DFT results

* SrCuInS$_3$ (space group Cmcm, No. 63), neutral strontium vacancy, 36-atom simulation cell: HSE06 hybrid DFT calculated widest DOS gap near the Fermi level E$_F$ 1.673 eV, calculated energy gap between occupied and unoccupied states 0.000 eV
* Ni3Cu3Al2 (space group R3m), Ag substituting for Cu (next to 4 Al, 1 Cu and 3 Ni), 1 in 12: r2SCAN meta-GGA ΔE$_{sub}$ 0.9 eV
* Cu2GaAlSe4 (space group I-42m), Zn substituting for Al, 1 in 5: optB86b-vdW (remark: doubtful: it includes the strain energy of another functional's geometry) ΔE$_{sub}$ 0.8 eV
* TaS$_2$ (space group R-3m, No. 166): HSE03 N(E) within ~0.4 eV of E$_F$ 0.387 states/eV per atom
* TaMoNb4W10 (space group Amm2): r2SCAN meta-GGA N(E) within ~0.4 eV of E$_F$ 0.447 states/eV per atom, ΔE$_{mix}$ vs. Cmcm TaNb$_2$W$_5$ and Cmcm MoNb$_2$W$_5$ -0.627 meV atom⁻¹
* Sc$_3$Rh$_7$P$_4$ (space group C2/m, No. 12), neutral phosphorus vacancy (5-fold site), 28-atom simulation cell: r2SCAN+D3(BJ)-ATM N(E) within ~0.4 eV of E$_F$ 0.464 states/eV per atom
* AlSeO4F (space group P-1): r2SCAN meta-GGA lattice parameter a 5.198 Å, lattice parameter b 5.245 Å, unit cell dimension c 6.934 Å
* SbN$_2$F$_5$ (space group Immm, No. 71), arsenic-for-nitrogen substitution, 1 out of 8: DFT-LDA (remark: doubtful: it includes the strain energy of another functional's geometry) ΔE$_{sub}$ 3.0 eV